Computed values

rev-vdW-DF2 predicts that CO2 in Pa-3 (+3% uniaxial strain along [110], other dimensions held) has an electron effective mass m* of 0.72 mₑ.

rVV10 predicts that C7H8O2Te in P-1 has an electron effective mass m* of 2.18 mₑ.

vdW-DF2 gives Ca2HfTiO6 in I4/m (remark: doubtful) an electron effective mass m* of 1.10 mₑ.

HSE06 gives α-tungsten trioxide in P4/nmm (+6.75% [100]/[001] shear strain) (remark: doubtful) an electron effective mass m* of 0.28 mₑ. In the lab, unstrained WO3 (P21/c) shows an electron mass of 0.9 m_e (298 K, approximate value).

HSE06 predicts that Li2CuBiS4 in I-42m has an electron effective mass m* of 0.35 mₑ.

LDA gives PbNi2Br6 in P-31m (remark: doubtful: the gap is so narrow that the bands may be inverted) an electron effective mass m* of 1.21 mₑ.

HISS predicts that C10H18Br2N4S2Sn in P-1 (remark: doubtful: the cell's symmetry or starting geometry may have kept it from a lower structure) has an electron effective mass m* of 2.59 mₑ.

r2SCAN-L gives LiAg2InCl6 in R3 an electron effective mass m* of 0.45 mₑ.

r2SCAN+D3(BJ) gives In2Ga4Te3S3 in Cm an electron effective mass m* of 0.31 mₑ.

HSE06 gives Rb2MgCdF6 in Fm-3m (-2% biaxial strain in the (001) plane) an electron effective mass m* of 0.52 mₑ.

rev-vdW-DF2 predicts that HfPtS4 in P2/m has an electron effective mass m* of 0.42 mₑ.

r2SCAN predicts that Sn5GeN8 in R-3m has an electron effective mass m* of 0.12 mₑ.

r2SCAN gives BaGa4O7 in Pmn2_1 ((001) in-plane biaxial strain of +1%) an electron effective mass m* of 0.35 mₑ.

LDA gives Be2CuScTe4 in I-42m (on the lattice of Be2CuGaTe4) an electron effective mass m* of 0.41 mₑ.

LDA+U predicts that Y2ScTiO6 in R-3 has an electron effective mass m* of 0.74 mₑ.

r2SCAN gives Mg3CdZn3O7 in R3m ((0001) in-plane biaxial strain of -2.4%) an electron effective mass m* of 0.34 mₑ.

HSE06+D3(BJ) predicts that C30H20OS in P-1 has an electron effective mass m* of 2.27 mₑ.

HISS gives Be2Zn5S7 in R3m (remark: doubtful) an electron effective mass m* of 0.29 mₑ.

HSE06 gives CsPbBr3 (cesium lead bromide) in P4/mbm ((001) in-plane biaxial strain of -1.2%) an electron effective mass m* of 0.24 mₑ.

LDA predicts that InAl3STe5 in Cm (at 4.5 GPa) (remark: doubtful) has an electron effective mass m* of 0.22 mₑ.

HSE06+D3 gives C8H4N2 in P2_1/c (remark: doubtful) an electron effective mass m* of 2.63 mₑ.

r2SCAN+D3(BJ) predicts that C7H6P2 in P2_1 has an electron effective mass m* of 2.49 mₑ.

HSE06 predicts that Al5Ga3N8 in C222 (+1.5% uniaxial strain along [100], other dimensions held) has an electron effective mass m* of 0.33 mₑ.

TPSS predicts that SnC (tin carbide) in P6_3mc has an electron effective mass m* of 0.07 mₑ.

HSE06+D3 predicts that C16H10HgN4O2 in P-1 has an electron effective mass m* of 1.09 mₑ.

PBEsol predicts that MgAu2F8 in I422 (remark: doubtful) has an electron effective mass m* of 1.65 mₑ.

BLYP+D3 predicts that C10H12O8 in P-1 (at 6 GPa) has an electron effective mass m* of 3.86 mₑ.

rev-vdW-DF2 gives Ga2SeS in R3m an electron effective mass m* of 0.15 mₑ.

PBEsol predicts that K2Sb2SSe3 in P1 (at 8 GPa) (remark: doubtful: the gap is so narrow that the bands may be inverted) has an electron effective mass m* of 0.30 mₑ.

r2SCAN+D3(BJ) predicts that C5H8NO3PS in P2_1/c (at 4.5 GPa) (remark: doubtful) has an electron effective mass m* of 5.69 mₑ.

r2SCAN gives V2WO8 in Cmm2 an electron effective mass m* of 0.83 mₑ.

r2SCAN gives Ag2ReCl6 (silver hexachlororhenate) in Fm-3m an electron effective mass m* of 0.39 mₑ.